DFT results

r2SCAN predicts that hexagonal As1 S1 Sc2 (#194) has a shortest Sc–As bond length of 2.66 Å and a shortest Sc–S bond length of 2.72 Å. r2SCAN gives hexagonal Au1 Cu1 Sb3 (#188) an Au–Au nearest-neighbor distance of 2.72 Å, a Cu–Cu nearest-neighbor distance of 2.72 Å and a shortest Cu–Sb bond length of 2.72 Å. r2SCAN gives monoclinic C2 Na1 O6 Y1 (#15) a shortest C–O bond length of 1.27 Å, a shortest Y–O bond length of 2.24 Å and a shortest Na–O bond length of 2.43 Å. r²SCAN+rVV10 gives monoclinic As2 Sb1 (#12) an As–As nearest-neighbor distance of 2.44 Å and a shortest Sb–As bond length of 2.68 Å. r2SCAN predicts that orthorhombic Mo1 W5 (#65) has a shortest W–Mo bond length of 2.74 Å and a W–W nearest-neighbor distance of 2.74 Å. r2SCAN gives Mn3NiPd12 (P4/mmm) a shortest Ni–Pd bond length of 2.70 Å, a Pd–Pd nearest-neighbor distance of 2.70 Å and a shortest Mn–Pd bond length of 2.74 Å. r2SCAN predicts that monoclinic Eu2 Fe2 Li1 N3 (#15) has a shortest Fe–N bond length of 1.86 Å, a shortest Li–N bond length of 2.01 Å and a shortest Eu–N bond length of 2.46 Å. r²SCAN+rVV10 predicts that monoclinic Nb2 Ni1 Te6 (#12) has a shortest Ni–Te bond length of 2.50 Å and a shortest Nb–Te bond length of 2.79 Å. r2SCAN predicts that hexagonal Ge2 Ir3 Sr1 (#191) has a shortest Ir–Ge bond length of 2.50 Å and a shortest Sr–Ge bond length of 3.30 Å. r²SCAN+rVV10 gives RbMg2TlBi2 (P4mm) a shortest Mg–Bi bond length of 2.95 Å, a shortest Tl–Bi bond length of 3.56 Å and a shortest Rb–Bi bond length of 3.62 Å. r²SCAN+U predicts that orthorhombic Co1 Ho1 O3 (#62) has a shortest Co–O bond length of 1.91 Å and a shortest Ho–O bond length of 2.21 Å. r2SCAN predicts that orthorhombic Mg1 P2 Pd4 (#65) has a P–P nearest-neighbor distance of 2.15 Å, a shortest Pd–P bond length of 2.31 Å and a shortest Mg–Pd bond length of 2.91 Å.